DFT results

SnInAgS4 [I-4, No. 82] by TASK -> direction-averaged hole mass m_h (harmonic mean) 0.926 mₑ
Ru2LaSiAs [I4mm, No. 107] by DFT-HSE06 -> lowest optical phonon frequency at Γ (imaginary shown as negative) 120.8 cm-1
V3Ta2TiN6 [P3m1, No. 156] by optPBE-vdW -> average DOS within approximately ±0.4 eV of the Fermi level 0.370 states/eV per atom
MgCd3O4 [P-43m], +1.5% uniaxial strain along [110], other dimensions held by DFT-r2SCAN (remark: without LO-TO splitting) -> highest optical phonon frequency at Γ 494 cm-1
Nb2WTaC4 [P3m1, No. 156] by r2SCAN+SOC -> formation energy -0.25 eV atom⁻¹
trigonal silver dicyanamide (AgC2N3), +6.75% shear strain between [0001] and [11-20] by DFT-r2SCAN (remark: without LO-TO splitting) -> highest optical phonon frequency at Γ 2392 cm-1
In2ScS4 [Imma, No. 74] by DFT-HSE06 -> average volume per atom 23.3 Å³/atom
GaCaSi [Pmmm, No. 47] by DFT-HSE06 -> calculated E_g 0.00 eV; vs experiment: GaCaSi (phase not stated): band gap = 0 eV (a metal, no gap)
NiTa3 [Pm-3n, No. 223], on the lattice of V3Ni by DFT (LDA) -> average DOS within approximately ±0.2 eV of the Fermi level 0.739 states/eV per atom, maximum spin magnetic moment on a single atom 0.000 μ_B
ordered In0.5Ga0.5Sb [P3m1, No. 156] by DFT-HSE06 -> calculated lowest direct band-gap energy E_dir 0.154 eV; vs experiment: In0.5Ga0.5Sb (alloy, F-43m): band gap = 0.43 eV
Au2Pd3Mg [P-3m1, No. 164] by EAM (force field) (remark: without LO-TO splitting) -> highest optical phonon frequency at Γ 341 cm-1
Zr2CuHg [P4/mmm] by DFT-PBEsol -> average DOS within approximately ±0.2 eV of the Fermi level 0.959 states/eV per atom, average band velocity magnitude at E_F 4.243 10⁵ m/s, modulus of rigidity (Hill average) 34.82 GPa, polycrystalline Young's modulus (Hill) 95.19 GPa, elastic tensor component C11 135.9 GPa, elastic tensor component C12 100.7 GPa
half-Heusler CoNbGe by DFT-r2SCAN -> a-axis length 5.670 Å, crystal density 8.178 g/cm^3, mean nearest-neighbor separation 2.455 Å, Nb–neighbour distance averaged over the 4 closest atoms 2.455 Å
ordered Sr0.75Ca0.25S [Pm-3m, No. 221] by DFT-PBEsol -> average volume per atom 25.6 Å³/atom
zircon-type LuVO4 [I41/amd], at 6 GPa by HSE06+BSE (remark: doubtful) -> ground-state direct-exciton binding energy 0.932 eV, index of refraction at 589 nm (excitons included) 2.216
In8Au3Cu [Pm-3m, No. 221] by rMS-RPBEl -> formation energy -0.23 eV atom⁻¹